{"compound": "near-interfacial V_O in an amorphous SiO2/InGaZnO4 bilayer, both layers amorphous", "system": "at a depth of 3.3 Å in amorphous InGaZnO4 from interface 1, with 1 Ga, 1 In and 2 Zn nearest neighbors", "method": "r²SCAN", "remark": "one site in one model; a metastable level in HSE06; the glass itself may hold the carrier; includes a wider rearrangement of the stack; the same calculation in HSE06 missed its lab check", "defect level (+1/0) above EV of a-InGaZnO4 [eV]": 1.15}